Calculated properties

With DFT-HSE06, we obtain for Al5Sb3As2 (Cm, No. 8) a calculated band gap of 1.68 eV.
Calculations on Mg2Zn3O5 (Imm2, No. 44) with DD-PBE0 yield a calculated band gap of 4.13 eV. In the lab, Zn0.6Mg0.4O (alloy, wurtzite, P63mc) shows an optical gap of 4.35 eV (film, 298 K, approximate, excitonic absorption edge, barrier layers, optical transmittance).